With r2SCAN with semicore states, we obtain for an O atom (bonded to 2 In, 1 Ga and 1 Zn at 1.84 to 2.30 Å) in a-InGaZnO$_{4}$ (cooling rate 270 K/ps) (quenched structure 2, no defects) (remark: such values missed their lab check; a learned potential made the glass) a ¹⁷O quadrupole coupling C_Q (eQV_zz/h) of -3.05 MHz.